{"formula": "(100) W4Ti surface", "sg": "C2/m, #12", "case": "d_slab = 6.4 Å", "xc": "GGA-PBE", "density of electronic states g(E) within roughly 0.2 eV on either side of the Fermi level [states/eV per atom]": 1.190}
{"formula": "MnP-type palladium monogermanide", "sg": "Pnma, #62", "xc": "GGA-PBEsol", "density of electronic states g(E) within roughly 0.2 eV on either side of the Fermi level [states/eV per atom]": 0.290}
{"formula": "(100) Ge3Si2C surface", "sg": "Imm2, #44", "case": "d_slab = 5.4 Å", "xc": "PBE+D3", "remark": "doubtful", "density of electronic states g(E) within roughly 0.2 eV on either side of the Fermi level [states/eV per atom]": 0.304}
{"formula": "Sn2Cr", "case": "film, in (0001) orientation,, ~10 Å thick, outermost Cr replaced by W", "xc": "GGA-PBE", "density of electronic states g(E) within roughly 0.2 eV on either side of the Fermi level [states/eV per atom]": 0.696, "spin polarization near the Fermi level [%]": -0.96, "largest local magnetic moment (spin contribution) [μB]": 2.701}
{"formula": "NiHfSi", "case": "film, in (110) orientation,, approximately 10 Å thick, indexed in the ordered unit cell, with Pd on the outermost Hf sites", "xc": "RPBE", "density of electronic states g(E) within roughly 0.2 eV on either side of the Fermi level [states/eV per atom]": 0.718}
{"formula": "dicalcium cuprate (Ca2CuO3)", "sg": "Immm, #71", "case": "(001) facet, d_slab = 18.1 Å", "xc": "optB88-vdW", "remark": "doubtful", "density of electronic states g(E) within roughly 0.2 eV on either side of the Fermi level [states/eV per atom]": 0.119}
{"formula": "(100) NiHfSi2 surface", "sg": "Pmn21, #31", "case": "d_slab = 7.7 Å", "xc": "GGA-PBE", "density of electronic states g(E) within roughly 0.2 eV on either side of the Fermi level [states/eV per atom]": 0.408}
{"formula": "1T-PtSe2", "sg": "P-3m1", "xc": "LDA", "density of electronic states g(E) within roughly 0.2 eV on either side of the Fermi level [states/eV per atom]": 0.252, "Fermi-surface average of v_F [10⁵ m/s]": 4.860}
{"formula": "titanium monosilicide (TiSi)", "sg": "Cmmm, #65", "case": "(100) facet, d_slab = 7.2 Å", "xc": "GGA-PBE", "density of electronic states g(E) within roughly 0.2 eV on either side of the Fermi level [states/eV per atom]": 0.681}
{"formula": "cadmium tin diarsenide (CdSnAs2)", "sg": "R-3m, #166", "case": "(11-20) facet, d_slab = 8.0 Å", "xc": "r²SCAN", "density of electronic states g(E) within roughly 0.2 eV on either side of the Fermi level [states/eV per atom]": 0.413}
{"formula": "(100) ordered Zr0.4Ti0.6N surface", "sg": "C2/m, #12", "case": "d_slab = 18.0 Å", "xc": "GGA-PBE", "density of electronic states g(E) within roughly 0.2 eV on either side of the Fermi level [states/eV per atom]": 0.445}
{"formula": "NbMo2", "sg": "Fmmm", "case": "(010) surface, 9.0 Å film", "xc": "GGA-PBE", "density of electronic states g(E) within roughly 0.2 eV on either side of the Fermi level [states/eV per atom]": 0.790}
{"formula": "Au3Pt", "sg": "C2/m, #12", "xc": "RPBE", "density of electronic states g(E) within roughly 0.2 eV on either side of the Fermi level [states/eV per atom]": 0.386, "Fermi-surface average of v_F [10⁵ m/s]": 7.835}
{"formula": "(10-10) Zr2CN surface", "sg": "R-3m, #166", "case": "d_slab = 4.7 Å", "xc": "GGA-PBE", "density of electronic states g(E) within roughly 0.2 eV on either side of the Fermi level [states/eV per atom]": 0.548}
{"formula": "(110) SnNi2Mg surface", "sg": "Fm-3m, #225", "case": "d_slab = 6.6 Å", "xc": "revPBE", "density of electronic states g(E) within roughly 0.2 eV on either side of the Fermi level [states/eV per atom]": 0.627}
{"formula": "(100) Hf2CN surface", "sg": "C2/m, #12", "case": "d_slab = 4.9 Å", "xc": "GGA-PBE", "density of electronic states g(E) within roughly 0.2 eV on either side of the Fermi level [states/eV per atom]": 0.467}
{"formula": "(111) AgW3 surface", "sg": "Pm-3m, #221", "case": "d_slab = 4.6 Å", "xc": "GGA-PBEsol", "density of electronic states g(E) within roughly 0.2 eV on either side of the Fermi level [states/eV per atom]": 1.376}
{"formula": "(101) YB2C2 surface", "sg": "P4/mbm, #127", "case": "d_slab = 5.8 Å", "xc": "r²SCAN", "density of electronic states g(E) within roughly 0.2 eV on either side of the Fermi level [states/eV per atom]": 0.303}
{"formula": "(111) Ag3Ni surface", "sg": "Pm-3m, #221", "case": "d_slab = 4.5 Å", "xc": "GGA-PBEsol", "remark": "doubtful", "density of electronic states g(E) within roughly 0.2 eV on either side of the Fermi level [states/eV per atom]": 0.672}
{"formula": "(110) TaNb2CN2 surface", "sg": "I4mm, #107", "case": "d_slab = 8.8 Å", "xc": "GGA-PBEsol", "density of electronic states g(E) within roughly 0.2 eV on either side of the Fermi level [states/eV per atom]": 0.439}
{"formula": "ditantalum carbide (Ta2C)", "sg": "R-3m, #166", "xc": "GGA-PBEsol", "density of electronic states g(E) within roughly 0.2 eV on either side of the Fermi level [states/eV per atom]": 0.609, "Fermi-surface average of v_F [10⁵ m/s]": 3.842}
{"formula": "Sn2AuLi", "sg": "P-3m1, #164", "xc": "GGA-PBEsol", "density of electronic states g(E) within roughly 0.2 eV on either side of the Fermi level [states/eV per atom]": 0.354, "Fermi-surface average of v_F [10⁵ m/s]": 9.885}
{"formula": "CsCl-type RuSi", "sg": "Pm-3m", "case": "(110) surface, 12.4 Å film", "xc": "LDA", "density of electronic states g(E) within roughly 0.2 eV on either side of the Fermi level [states/eV per atom]": 0.316}
{"formula": "(010) Al3Ag2Co2 surface", "sg": "Cm, #8", "case": "d_slab = 7.1 Å", "xc": "SCAN", "density of electronic states g(E) within roughly 0.2 eV on either side of the Fermi level [states/eV per atom]": 0.971}